Calculated properties

* Al1 Cd1 P1 Se1 (R3m): r2SCAN lowest zone-centre optic mode frequency (negative when imaginary) 66.21 1/cm, average κL at room temperature 13.47 W/m-K, κL (⊥ c, 300 K) 14.57 W/m-K, lattice thermal conductivity κL along c at room temperature 11.27 W/m-K, lattice thermal conductivity (κxx + κyy + κzz)/3 at room temperature with one isotope per element 14.05 W/m-K
* Al2 Nb2 Ti1 (P4/mbm): r2SCAN volume 17.0 Å³ per atom
* Ca1 Cl2 Cs2 I2 (I4/mmm), +3% axial strain along [100] at fixed cross-section: r2SCAN energy relative to the unstrained structure 3.871 meV atom⁻¹, uniaxial stress (tension positive) 0.957 GPa
* Ni2 Sn1 (Fd3̄m): PBEsol lowest zone-centre optic mode frequency (negative when imaginary) -79.49 1/cm
* Au5InGe (P4/mmm): SCAN calculated energy gap 0.00 eV
* Ca2SiGeO6 (Fm-3m): r2SCAN lowest zone-centre optic mode frequency (negative when imaginary) -174.4 1/cm, average electronic part of the relative permittivity 3.709, direction-averaged n(0) 1.926, refractive index difference ne − no 0.000
* Al1 As3 Ga3 N1 (Cm): PBEsol ΔEf -0.29 eV/atom
* Al2 As4 In3 Sb1 (R3m), same cell size and shape as Ga₃Al₂As₄Sb: r2SCAN (remark: without LO-TO splitting) maximum zone-center phonon frequency (no LO-TO splitting) 413 1/cm
* Ge1 Pb1 Te4 (I422), biaxial ε∥ = +1%, (001) plane: HSE06 calculated energy gap 0.00 eV
* Be1 S2 Te1 Zn2 (Imm2): HSE06 calculated energy gap 2.30 eV
* Pd4Ni (I4/mmm), -1% uniaxial strain along [110]: HSE06 calculated energy gap 0.00 eV
* Cs3Ag2AuCl6 (C2/m): r2SCAN ΔEf -1.34 eV/atom
* Br2 Ca1 Hg1 (R3̄m): r2SCAN (remark: without LO-TO splitting) maximum zone-center phonon frequency (no LO-TO splitting) 233 1/cm
* ordered Rb₁.₅K₀.₅Te (P4̄m2): PBEsol+D3 volume 47.3 Å³ per atom
* As1 B2 K1 O6 (R3̄): SevenNet-l3i5 (machine-learned potential) bulk modulus K 66 GPa
* zinc titanium nitride (I4̄2d): SCAN+rVV10 me* 0.73 m_0